Computed values

| Formula | Symmetry | Method | Remark | Formation energy [eV/atom] |
|---|---|---|---|---|
| Sn3Pt2S10 | P-3m1 | HSE06+D3(BJ) | doubtful: it includes the strain energy of another functional's geometry | -0.55 |